First-principles data

Task: estimate the r2SCAN meta-GGA result for an O atom (bonded to 2 In and 1 Zn; 2.90 Å from the defect) at an O vacancy holding one H (charge -1; as H on metal; the missing O was bonded to 2 In and 2 Zn; nearest metals In at 1.7 Å, Zn at 1.8 Å, In at 2.1 Å, Zn at 2.3 Å and Ga at 3.4 Å) in InGaZnO4 in a low-density amorphous state at 5.24 g/cm³ (remark: not checked against measurements; a learned potential made the glass; it may ionize in a larger cell; metals trap two of the electrons, and in HSE06 such forms are almost never as stable as charge +1; without the cell's charged background, about 0.2 eV higher per unit of positive charge; with the core hole its sign may differ).
Answer: initial-state chemical shift of the O 1s binding energy from its mean in the defect-free film -0.21 eV and initial-state O 1s core-level binding energy shift relative to the same atom in the defect-free structure -0.03 eV